First-principles data

Crystal; Symmetry; Case; Theory; Remark; Result
trirutile NiO6Ta2; -; Re substitutional on Ni (Re_Ni), site fraction 1/4; r2SCAN+rVV10; doubtful; theoretical widest gap near the Fermi level 0.650 eV
Ag2SrZn; R3m, rhombohedral; neutral Zn-site vacancy (V_Zn), 32-atom simulation cell; DFT-HSE06; -; density of states within about 0.4 eV of the Fermi level 0.392 states/eV per atom
pyrochlore Ca2O7Ru2; -; Re substitutional on Ru (Re_Ru), site fraction 1/8; DFT-PBEsol; -; spin polarisation near the Fermi level -1.71 %
CuRhSe4; P2/m, monoclinic; Mn substitutional on Cu (Mn_Cu), site fraction 1/4; PBEsol+DMFT; -; "largest lasting moment of a d shell in the paramagnet 3.471 μB; largest instantaneous moment of a d shell 3.656 μB"